[GGA-PBEsol] Mo9PtNiCu (space group P4mm), +2.4% biaxial strain in the (001) plane, other dimensions held: density of states within about 0.4 eV of the Fermi level = 0.820 states/eV per atom, energy relative to the unstrained cell = 27.37 meV/atom, mean in-plane stress, positive in tension = 11.88 GPa
[r²SCAN] orthorhombic Ba₂LaAu₃O₇ (space group Pmmm): density of states within about 0.4 eV of the Fermi level = 0.138 states/eV per atom
[GGA-PBEsol] orthorhombic VAsBr (space group Cmmm): density of states within about 0.4 eV of the Fermi level = 0.618 states/eV per atom, largest spin moment on one atom = 1.546 μB
[WC] hexagonal VNb₅N₆ (space group P6̄m2): density of states within about 0.4 eV of the Fermi level = 0.277 states/eV per atom
[r2SCAN+rVV10] tetragonal BiO₂ (bismuth dioxide) (space group P4₂/mnm), started as Imma: density of states within about 0.4 eV of the Fermi level = 0.337 states/eV per atom, energy relative to the fluorite structure = -57.59 meV/atom
[DFT-LDA] Ti4GeSi7 (space group C2) (remark: doubtful: the average over energy may be far from the value at the Fermi level itself, and can even change the other way): density of states within about 0.4 eV of the Fermi level = 0.367 states/eV per atom
[GGA-PBEsol] tetragonal CoNi₃Si₈ (space group P4/mmm), +2% biaxial strain in the (001) plane: density of states within about 0.4 eV of the Fermi level = 0.221 states/eV per atom
[GGA-PBEsol] V3AlC2 (space group P63/mmc): density of states within about 0.4 eV of the Fermi level = 0.499 states/eV per atom
[optB88-vdW] orthorhombic IrNiGe (space group Pmn2₁): density of states within about 0.4 eV of the Fermi level = 0.613 states/eV per atom
[GGA-PBE] trigonal Ag₆TeSe₅ (space group P3m1), -3% biaxial strain in the (0001) plane: density of states within about 0.4 eV of the Fermi level = 0.346 states/eV per atom, energy relative to the unstrained cell = 11.16 meV/atom, mean in-plane stress, positive in tension = -2.148 GPa
[GGA-PBE] orthorhombic InAg₃O₂ (space group Pmma): density of states within about 0.4 eV of the Fermi level = 0.170 states/eV per atom
[GGA-PBE] hexagonal Ag₉InSn₂ (space group P6̄m2), +2.4% biaxial strain in the (11-20) plane, other dimensions held: density of states within about 0.4 eV of the Fermi level = 0.328 states/eV per atom, energy relative to the unstrained cell = 9.588 meV/atom, mean in-plane stress, positive in tension = 3.130 GPa
[DFT-LDA] hexagonal W₅Mo₂N₇ (space group P6̄m2), +4.5% shear strain between [0001] and [11-20]: density of states within about 0.4 eV of the Fermi level = 0.519 states/eV per atom
[GGA-PBEsol] tetragonal La₃TiAl₂O₉ (space group P4/mmm): density of states within about 0.4 eV of the Fermi level = 0.196 states/eV per atom, spin polarisation near the Fermi level = 25.20 %, largest spin moment on one atom = 0.403 μB
[GGA-PBEsol] trigonal HfZr₃Mo₂N₆ (space group P3̄m1), +1% biaxial strain in the (11-20) plane: density of states within about 0.4 eV of the Fermi level = 0.420 states/eV per atom, energy relative to the unstrained cell = 3.971 meV/atom, mean in-plane stress, positive in tension = 5.832 GPa
[GGA-PBE] rhombohedral Ti₆VC₂N₅ (space group R3m), +1% biaxial strain in the (0001) plane: density of states within about 0.4 eV of the Fermi level = 0.398 states/eV per atom